{"compound": "Ga2Li3(0001) surface", "space_group": "R-3m, #166", "system": "9.2 Å thick", "method": "DFT-r2SCAN", "work function [eV]": 4.28}